Computed values

- amorphous Ga-Zn mixed oxide with a molar Ga-to-Zn ratio of 2:1, O atom (of a hydroxyl; neighbours Zn at 2.03 Å (which has 4 O), Ga at 2.04 Å (5 O), Zn at 2.15 Å (4 O); H at 0.970 Å; 0.97 Å from the defect) at interstitial H (charge -1; as a hydroxyl; nearest metals Ga at 2.4 Å, Zn at 2.4 Å, Zn at 2.5 Å, Ga at 3.0 Å and Ga at 3.4 Å): HSE06 ΔSCF on r2SCAN geometries (remark: a learned potential made the glass; metals trap two of the electrons; includes a lasting rearrangement of the glass; without the cell's charged background, about 0.2 eV higher per unit of positive charge) O 1s BE shift vs. mean O BE of the defect-free film 1.88 eV
- monoclinic HfO₂ (P2₁/c), (Ca_Hf + C_O) complex, charge +2, on the O site with 3 Hf at 2.04 to 2.14 Å, atom: O with 1 C at 1.30 Å, 1 Ca at 2.35 Å and 2 Hf at 2.40 to 2.72 Å, 1.3 Å from the defect: HSE06 ΔSCF on r2SCAN geometries (remark: such values missed their lab check) ΔE_B(O 1s) relative to the same site in the perfect lattice 2.93 eV, O 1s BE shift referenced to the mean over O sites in the pristine host 2.67 eV
- monoclinic ZrO₂, (Ta_Zr + Si_Zr) complex, charge -1, atom: O with 1 Ta at 2.05 Å and 2 Zr at 2.13 to 2.20 Å, 2.0 Å from the defect: HSE06 ΔSCF on r2SCAN geometries (remark: such values missed their lab check) ΔE_B(O 1s) relative to the same site in the perfect lattice -0.72 eV, O 1s BE shift referenced to the mean over O sites in the pristine host -0.47 eV
- amorphous Ga-Zn oxide (Ga:Zn = 5:1), hydroxyl's O at interstitial H (charge +1): LAK ΔSCF on r2SCAN geometries (remark: a learned potential made the glass; without the cell's charged background, about 0.2 eV higher per unit of positive charge; some sites include a lasting rearrangement of the glass) mean shift in O 1s core-electron binding energy (ΔCEBE) across 33 sites, measured from the oxygen average in the defect-free film 1.53 eV, XPS binding-energy shift of O 1s from the oxygen average in the defect-free film (lowest value among 33 sites) 0.71 eV, shift in O 1s core-electron binding energy (ΔCEBE) from the O average of the film without defects, maximum of 33 sites 2.55 eV, O 1s ⟨ΔE_b⟩ over the 24 sites with bonds to 2 Ga (zero at the mean O binding energy of the film without defects) 1.59 eV, O 1s XPS binding energy shift from the oxygen average of the defect-free film, mean of the 3 sites coordinated to 2 Ga and 1 Zn 1.42 eV, O 1s XPS binding energy shift from the oxygen average of the defect-free film, mean of the 4 sites coordinated to 1 Ga and 1 Zn 1.27 eV